With PBEsol, we obtain for VPd3 (Pm-3m) (+2.25% uniaxial strain along [111]) (remark: not the ground state) a lowest zone-center optical phonon frequency (negative if imaginary) of 130.6 cm^-1.

With MACE-MPA-0 (machine-learned potential), we obtain for FePdOTe (P4/nmm) (uniaxial strain ∥ [110]: -1.5%, transverse dimensions constant) (remark: doubtful: this method may have relaxed the cell to another structure than the given one) a lowest zone-center optical phonon frequency (negative if imaginary) of 34.74 cm^-1.

With PBEsol, we obtain for FeSe (P6₃/mmc) a lowest zone-center optical phonon frequency (negative if imaginary) of 105.8 cm^-1.

Calculations on Mo3WO12 (P1) (+1.5% biaxial strain in the (001) plane) with PBEsol yield a lowest zone-center optical phonon frequency (negative if imaginary) of 36.53 cm^-1.

Calculations on La5LuIn2N2 (I4/mmm) with HISS yield a lowest zone-center optical phonon frequency (negative if imaginary) of 37.63 cm^-1.

Calculations on β-ZrSi with HSE12s yield a lowest zone-center optical phonon frequency (negative if imaginary) of 163.8 cm^-1.

With HSE06, we obtain for VGdO₄ (P4/nbm) (uniaxial strain ε = -2% along [110]) a lowest zone-center optical phonon frequency (negative if imaginary) of 104.4 cm^-1.

With PET-OMat-S (machine-learned potential), we obtain for Bi₂Zn₂KRb (P3̄m1) a lowest zone-center optical phonon frequency (negative if imaginary) of 25.69 cm^-1.

Calculations on Ni₄PdPt (F4̄3m) with MACE-MPA-0 (machine-learned potential) yield a lowest zone-center optical phonon frequency (negative if imaginary) of 58.73 cm^-1.

With LDA, we obtain for PtIr₂Zr (P4/mmm) a lowest zone-center optical phonon frequency (negative if imaginary) of 138.8 cm^-1.

Calculations on Al₂GaAs₃ (I4̄m2) (+1.2% biaxial strain parallel to (110)) with r2SCAN yield a lowest zone-center optical phonon frequency (negative if imaginary) of 80.67 cm^-1, a κl,avg (300 K) of 42.13 W/m·K, a κL (⊥ c, 300 K) of 46.41 W/m·K and an orientation-averaged phonon thermal conductivity at room temperature for isotopically pure material of 42.77 W/m·K.

Calculations on SnPb₃MgTe₅ (R3m) with r2SCAN yield a lowest zone-center optical phonon frequency (negative if imaginary) of 30.64 cm^-1.

With r2SCAN+D3(BJ), we obtain for InRbSbH (P3m1) a lowest zone-center optical phonon frequency (negative if imaginary) of 69.35 cm^-1.

Calculations on InHgCsBr₆ (P312) (fixed CsHgInCl₆ cell) with PBEsol yield a lowest zone-center optical phonon frequency (negative if imaginary) of 12.37 cm^-1, a ⟨ε∞⟩ of 3.787, a static refractive index n(0) averaged over directions of 1.946 and a birefringence Δn (ne − no) of -0.161.

With r2SCAN, we obtain for In3Al2AsSb4 (R3m) (at 1 GPa) a lowest zone-center optical phonon frequency (negative if imaginary) of 28.46 cm^-1.

With PBEsol, we obtain for Nb2MoRu9 (P-3m1) a lowest zone-center optical phonon frequency (negative if imaginary) of 104.0 cm^-1.